Re diffusion along the (11-22)[1-100] symmetric tilt grain boundary in hcp Ru by RPBE (remark: the same calculation in r2SCAN missed its lab check) → energy of the substitutional Re above the most stable state of Re there 0.00 eV, energy of the pair of substitutional Re and a vacancy on Ru sites above the most stable state of Re there 2.15 eV